F₆LiLuRb₂ (Fm-3m, no. 225) | HSE06 | ΔHf: -3.44 eV atom⁻¹
Sr2MnFeO5 (P4/mmm) | r2SCAN | ΔHf: -2.47 eV atom⁻¹
MnNiS₂ (P6₃mc, no. 186) | HSE06 | ΔHf: -0.97 eV atom⁻¹
Gd2MgPb2 (P4/mbm) | r2SCAN | ΔHf: -0.56 eV atom⁻¹
BiCl₂LaO₂ (P4mm, no. 99) | r²SCANh | ΔHf: -2.46 eV atom⁻¹
Mg₂Mo₃O₈ (P3m1, no. 156) | r2SCAN | ΔHf: -2.36 eV atom⁻¹
BaRhPd4As3 (Cmcm) | r2SCAN | ΔHf: -0.68 eV atom⁻¹
AsCV₃ (Cmcm, no. 63) | r2SCAN | ΔHf: -0.60 eV atom⁻¹
Ba₄O₅Pb (I4, no. 79) | r²SCANh | ΔHf: -2.45 eV atom⁻¹
Fe₂I₅Sr₄Te₄ (I4/m, no. 87) | r²SCAN+rVV10 | ΔHf: -1.34 eV atom⁻¹
MgNi₂Sc (Fm-3m, no. 225) | r2SCAN | ΔHf: -0.30 eV atom⁻¹
Ba₃Lu₂O₅Se (P4/mmm, no. 123) | HSE06 | ΔHf: -3.03 eV atom⁻¹
CsI₅K₄ (Pmma, no. 51) | r2SCAN | ΔHf: -1.66 eV atom⁻¹
ScNiIn2 (Cmcm) | r2SCAN | ΔHf: -0.45 eV atom⁻¹
Cs2KMnO4 (Cmc21) | r²SCAN+U | ΔHf: -1.77 eV atom⁻¹
AlLi₃Sb₂ (I-42d, no. 122) | PBE | ΔHf: -0.50 eV atom⁻¹
Sc2CF2 (P21/m) | r²SCAN+rVV10 | ΔHf: -2.71 eV atom⁻¹
NaS₂V (Cm, no. 8) | r²SCAN+rVV10 | ΔHf: -1.34 eV atom⁻¹
V₅SnC₃H (Pmn2₁, no. 31) | PBE | ΔHf: -0.41 eV atom⁻¹
Cs2CaCoO4 (I-4) | r²SCAN+U | ΔHf: -1.78 eV atom⁻¹
CuGeLi (Cmcm, no. 63) | PBEsol | ΔHf: -0.23 eV atom⁻¹
Mg4Ir7As6 (Im-3m) | PBE | ΔHf: -0.43 eV atom⁻¹
Ba₂FeO₆Os (Fm-3m, no. 225) | r²SCAN+U | ΔHf: -2.28 eV atom⁻¹
AuCaP (P6₃/mmc, no. 194) | PBEsol | ΔHf: -0.93 eV atom⁻¹
NaNiBO3 (P213) | r²SCAN+U | ΔHf: -2.02 eV atom⁻¹
palladium tetrafluoride (R-3, no. 148) | r2SCAN | ΔHf: -1.25 eV atom⁻¹
AgAlY (Imm2, no. 44) | r2SCAN | ΔHf: -0.47 eV atom⁻¹
Zr2N2Se (P63/mmc) | r2SCAN | ΔHf: -1.89 eV atom⁻¹
Cl₃TlZn (Pnma, no. 62) | r2SCAN | ΔHf: -1.31 eV atom⁻¹
H₆LaTh₂ (I4/mmm, no. 139) | r²SCAN+rVV10 | ΔHf: -0.65 eV atom⁻¹
K2Au2SnS4 (Fddd) | r2SCAN | ΔHf: -0.78 eV atom⁻¹
BaNi₃O₄ (C2/c, no. 15) | r²SCAN+U | ΔHf: -1.44 eV atom⁻¹